compound, case, functional, remark, ΔEB(C 1s) relative to the mean EB inside the 4H-SiC without the defect [eV], "initial-state term of the C 1s XPS chemical shift, measured from the mean peak position within the 4H-SiC of the defect-free model [eV]", final-state shift ΔE_final(C 1s) vs. the mean line inside defect-free 4H-SiC [eV]
4H-SiC with SiO2 films on its polar faces (model 4), C atom (bonded to 3 Si at 1.76 to 1.77 Å; 3.2 Å from the defect's centre; 1.5 Å into the 4H-SiC from the interface at the Si face (0001) of 4H-SiC) at a regular C-C bond with added H (charge -1; 0.5 Å into the 4H-SiC from the interface at the Si face (0001) of 4H-SiC) in a stack, PBEsol ΔSCF on HSE06 geometries, "atoms' shifts narrowly missed their lab check; one small model of the interface; the named bond stays whole, and another breaks", -2.29, -2.28, -0.01